compound & system & method & remark & result \\
\hline
pristine (010) facet of Pnma NiSi (smallest lattice constant b) & Sn atom (bonded to 4 Cl, and to Si of the surface) of intact adsorbed SnCl4, coverage 0.89 × 10¹⁴ cm⁻² & r2SCAN ΔSCF on r2SCAN+rVV10 geometries & not checked against measurements; the thin slab distorts; the surface is metastable, as it has a lower form; partly dissociated, with a bond stretched by over 18%; at best metastable, as a reacted form is lower & core-level Sn 3d5/2 binding-energy shift (relative to Sn bonded to 4 Cl in gaseous SnCl4, after adding the adsorbate-free surface's work function) -3.75 eV; initial-state part of the Sn 3d5/2 shift (relative to Sn bonded to 4 Cl in gaseous SnCl4, after adding the adsorbate-free surface's work function) -0.94 eV; final-state (screening) part of the Sn 3d5/2 shift (relative to Sn bonded to 4 Cl in gaseous SnCl4, after adding the adsorbate-free surface's work function) -2.81 eV \\
gaseous bis(1-dimethylamino-2-methyl-2-propoxo)tin (Sn(dmamp)2) & Sn atom (bonded to 2 O and 2 N), one molecule in free space & r2SCAN ΔSCF on r2SCAN+rVV10 geometries & - & core-level Sn 3d5/2 binding-energy shift (relative to Sn bonded to 4 C in gaseous SnMe4) -0.58 eV; initial-state part of the Sn 3d5/2 shift (relative to Sn bonded to 4 C in gaseous SnMe4) -0.43 eV; final-state (screening) part of the Sn 3d5/2 shift (relative to Sn bonded to 4 C in gaseous SnMe4) -0.15 eV \\